Compound & Symmetry & Case & Functional & Remark & Result \\
\hline
Au3In & P-3m1 & - & r2SCAN meta-GGA & - & electronic DOS in a window of about ±0.2 eV centered on the Fermi energy 0.325 states/eV per atom \\
iron nickel oxide Fe$_{3}$NiO$_{4}$ & Pmmm & +2% biaxial strain parallel to (001) & DFT-LDA & doubtful & total magnetic moment per atom 1.7 Bohr magnetons per atom \\
TaPtSe4 & P2/m & - & rVV10 & - & electronic DOS in a window of about ±0.2 eV centered on the Fermi energy 0.572 states/eV per atom \\
scandium aluminum nitride Sc$_{2}$AlN$_{3}$ & P-3m1 & - & DFT (PBEsol) & - & polycrystalline shear modulus in the Voigt-Reuss-Hill approximation 157.5 GPa; VRH Young's modulus 383.1 GPa; C$_{11}$ 451.3 GPa; C$_{12}$ 125.0 GPa; C$_{13}$ 97.28 GPa \\
tin germanide SnGe & Imm2 & - & MACE-MPA-0 (machine-learned potential) & - & mean atomic volume 29 Å3/atom \\
cadmium zinc telluride CdZn$_{2}$Te$_{3}$ & Cm & Cm ordered phase, 39% dissimilar pairs & PET-OMat-S (machine-learned potential) & - & formation energy per atom -0.5 eV per atom \\
Cd$_{5}$Se$_{2}$Te$_{3}$ & R3m & applied [1-100]–[11-20] shear of +1.12% & DFT (PBE) & - & ⟨d$_{NN}$⟩ 2.755 Å; shortest Se nearest-neighbour distance 2.684 Å; distance from selenium to the furthest atom in its first coordination sphere 2.755 Å \\
magnesium zinc oxide MgZnO$_{2}$ & R3m & - & revPBE & doubtful: it includes the strain energy of another functional's geometry & formation energy per atom -1.9 eV per atom \\
barium titanium tin oxide Ba$_{2}$TiSnO$_{6}$ & P4/mmm & +2% biaxial strain parallel to (001) & MACE-MPA-0 (machine-learned potential) & - & mean atomic volume 14 Å3/atom \\
tantalum niobium oxide Ta$_{3}$NbO$_{10}$ & Pm & uniaxial strain ∥ [001]: +1.5% & DFT (PBE) & - & calculated energy band gap 1.9 eV \\
sodium gold copper oxide Na$_{2}$AuCuO$_{4}$ & Amm2 & - & SevenNet-0 (machine-learned potential) & - & mean atomic volume 15 Å3/atom \\
intermetallic Ir$_{2}$NiRuAl$_{4}$ & Cmmm & - & SevenNet-0 (machine-learned potential) & - & bulk modulus B$_{0}$ 201 GPa \\
SiGe & P3m1 & +3.6% biaxial strain in the (0001) plane & DFT-LDA & - & mean atomic volume 22 Å3/atom \\
Cd$_{3}$Hg$_{3}$Be$_{5}$ZnS$_{12}$ & P31m & (0001)-plane biaxial strain: -4.5%, cell clamped out of plane & HSE06@PBE & - & calculated energy band gap 1.6 eV \\
pyrargyrite (Ag$_{3}$SbS$_{3}$) & - & +1.2% biaxial strain parallel to (0001) & PET-OMat-S+D3(BJ) (machine-learned potential) & - & energy relative to the unstrained structure 0.306 meV per atom; average in-plane stress (σ$_{xx}$ + σ$_{yy}$)/2 (tensile > 0) 0.200 GPa \\
MnRhSb6 & C2/m & on the lattice of MnCoSb6 & DFT (PBEsol) & - & total magnetic moment per atom 0.2 Bohr magnetons per atom \\